- dissociation of adsorbed CH$_{2}$C into adsorbed CHC and H on Ru(0001): harmonic transition-state theory on optB88-vdW//rev-vdW-DF2 (remark: the same calculation in rev-vdW-DF2 missed its lab check on barriers) log10 k$_{fwd}$ (s⁻¹) at 200 °C 4.8, log10 k$_{fwd}$ (s⁻¹) at 300 °C 6.3, log10 k$_{fwd}$ (s⁻¹) at 400 °C 7.4, log10 of the reverse rate coefficient in s⁻¹ per surface site at 300 °C, for unit coverages of the reacting species 5.4
- dissociation of adsorbed CH$_{3}$CH$_{2}$OH into adsorbed CH$_{3}$CHOH and H on Mo(110): harmonic transition-state theory on r2SCAN+rVV10//rev-vdW-DF2 (remark: the same calculation in rev-vdW-DF2 missed its lab check on barriers) log10 k$_{fwd}$ (s⁻¹) at 200 °C 6.8, log10 k$_{fwd}$ (s⁻¹) at 300 °C 7.8, log10 k$_{fwd}$ (s⁻¹) at 400 °C 8.5, log10 of the reverse rate coefficient in s⁻¹ per surface site at 300 °C, for unit coverages of the reacting species 2.3, common logarithm of the reaction probability per molecule striking the surface from the gas at 300 °C -0.2
- surface reaction C$_{2}$H$_{2}$* + O* ⟶ CHC* + OH* on the Ir(211) slab: harmonic transition-state theory on optB88-vdW//rev-vdW-DF2 (remark: the same calculation in rev-vdW-DF2 missed its lab check on barriers) log10 of the site-normalized forward rate constant in s⁻¹ at unit coverages, 200 °C -6.3, log10 of the site-normalized forward rate constant in s⁻¹ at unit coverages, 300 °C -2.9, log10 of the site-normalized forward rate constant in s⁻¹ at unit coverages, 400 °C -0.4, log10 of the reverse rate coefficient in s⁻¹ per surface site at 300 °C, for unit coverages of the reacting species -3.6
- reaction Al(EtCp)(CH3)2* → Al(EtCp)(CH3)* + CH3* on Al/Ni-terminated NiAl(110): harmonic transition-state theory on r2SCAN+rVV10//rev-vdW-DF2 (remark: the same calculation in rev-vdW-DF2 missed its lab check on barriers) log10 k$_{fwd}$ (s⁻¹) at 200 °C 8.4, log10 k$_{fwd}$ (s⁻¹) at 300 °C 9.3, log10 k$_{fwd}$ (s⁻¹) at 400 °C 9.8, log10 of the reverse rate coefficient in s⁻¹ per surface site at 300 °C, for unit coverages of the reacting species 8.8, common logarithm of the reaction probability per molecule striking the surface from the gas at 300 °C 0.0
- CN_ad → C$_{ad}$ + N_ad on the (111) surface of Rh: harmonic transition-state theory on RPBE//rev-vdW-DF2 log10 k$_{fwd}$ (s⁻¹) at 200 °C -3.2, log10 k$_{fwd}$ (s⁻¹) at 300 °C -0.5, log10 k$_{fwd}$ (s⁻¹) at 400 °C 1.4, log10 of the reverse rate coefficient in s⁻¹ per surface site at 300 °C, for unit coverages of the reacting species -2.2